DFT results

At the revPBE+D3 level, Se in P3_121 shows a mean electron effective mass of 0.14 m_e.

At the DFT (LDA) level, YGaN2 in P3m1 shows a mean electron effective mass of 0.15 m_e.

At the DFT (PBEsol) level, Ba2SrTi3O9 in Amm2 shows a mean electron effective mass of 0.64 m_e.

According to GFN1-xTB (tight binding), ordered Sn0.2Si0.8C in R3m ((10-10) in-plane biaxial strain of -1%) (remark: doubtful) has a mean electron effective mass of 0.46 m_e.

According to DFT (PBE), SnTi5N8 in R-3m (same cell size and shape as SnGe5N8) has a mean electron effective mass of 0.46 m_e.

At the DFT (PBEsol) level, β-Si3N4 shows a mean electron effective mass of 0.50 m_e. Measurements on Si3N4 (amorphous) find an electron mass of 0.5 m_e (film, approximate value).

According to revPBE, GeHf5N8 in I-4 has a mean electron effective mass of 0.94 m_e.

According to DFT (PBEsol), Ti5Pt5Ge3Si2 in R3m ((0001) in-plane biaxial strain of -1.2%) has a mean electron effective mass of 0.54 m_e.

According to DFT (r2SCAN), NaBaZrBiO6 in P4/nmm (remark: doubtful) has a mean electron effective mass of 0.38 m_e.

At the rev-vdW-DF2 level, an atomically thin sheet of Sn2Ge2SeTe3 shows a mean electron effective mass of 0.29 m_e.

According to AM05, ordered Si0.5Ge0.5 in R3m has a mean electron effective mass of 0.26 m_e.

According to revPBE, ordered Sn0.75Si0.25O2 in Immm (under biaxial strain of +2.25% in the (001) plane, other dimensions fixed) has a mean electron effective mass of 0.19 m_e.

According to DFT (r2SCAN), Cd6ZnSeTe6 in Cm has a mean electron effective mass of 0.09 m_e.

At the DFT (PBEsol) level, Ga2AlBN4 in Pm shows a mean electron effective mass of 0.36 m_e.

At the DFT (PBEsol) level, Ge3Si5 in Cm (-0.75% uniaxial strain along [100]) (remark: doubtful) shows a mean electron effective mass of 0.26 m_e.

According to GLLB-SC, an atomically thin sheet of InSe has a mean electron effective mass of 0.49 m_e.

According to DFT (PBE), Li3SbO4 in I4/mmm has a mean electron effective mass of 0.53 m_e.

At the DFT (PBEsol) level, cubic perovskite BaTiO3 shows a mean electron effective mass of 0.56 m_e. Experimentally, BaTiO3 (phase not stated) has an electron mass of 10 m_e (smallest effective mass, slightly oxygen-deficient).

At the DFT (PBE) level, GeSi3O8 in C2/m shows a mean electron effective mass of 0.42 m_e.

According to DFT (PBEsol), MgAg2SiS4 in I-4 has a mean electron effective mass of 0.22 m_e.

According to PBE+D3(BJ), Bi3SbSeTe5 in Pm (uniaxial strain ε = -1.6% along [100]) (remark: doubtful: the gap is so narrow that the bands may be inverted) has a mean electron effective mass of 0.13 m_e.

According to DFT (PBEsol), ordered Ga0.5Al0.5P in Pmc2_1 (uniaxial ε_[001] = +2.4%, ε_⊥ = 0) has a mean electron effective mass of 0.27 m_e.

According to r²SCAN+D3(BJ)-ATM, In2Ga2SSe3 in P3m1 has a mean electron effective mass of 0.15 m_e.

According to DFT (PBEsol), an atomically thin sheet of In6TeS5 (uniaxial ε = +1.5% along the shortest lattice translation) has a mean electron effective mass of 0.22 m_e.

According to DFT (r2SCAN), LaLuIn2O6 in I-42m has a mean electron effective mass of 0.34 m_e.

At the PBEsol+SOC level, Mg4As2Se in P-6m2 shows a mean electron effective mass of 0.11 m_e.

According to rev-vdW-DF2, Sc2Ge2Te5 in P-3m1 (uniaxial strain ε = -2.4% along [0001]) (remark: doubtful) has a mean electron effective mass of 0.44 m_e.

According to DFT (PBE), ordered ZnTe0.5S0.5 in P-4m2 has a mean electron effective mass of 0.11 m_e.

At the vdW-DF level, Bi2YScO6 in P3m1 shows a mean electron effective mass of 0.48 m_e.

According to revPBE+D3, Li5AuCl6 in C2/m has a mean electron effective mass of 0.93 m_e.

According to WC, In2GaAlO6 in R3 (-0.8% biaxial strain in the (0001) plane) has a mean electron effective mass of 0.21 m_e.

According to revPBE, Ba2TiSnO6 in Pmm2 (pressurized to 9 GPa) has a mean electron effective mass of 0.35 m_e.